DFT results

## gas-phase dissociation Ta(NMe2)4⁻ → Ta(NMe2)3⁻ + NMe2
ωB97M-V//ωB97X-D3(BJ) results
remark: not checked against measurements; the ion is at best metastable
dissociation energy at 0 K: 3.49 eV

## ZnF⁺ formation from gaseous ZnFI⁺ by neutral loss of I
ωB97M-V//ωB97X-D3(BJ) results
remark: not checked against measurements
dissociation energy at 0 K: 2.48 eV